Tl3SbSe3 (R3m, No. 160); r2SCAN meta-GGA; volume: 31.7 Å³/atom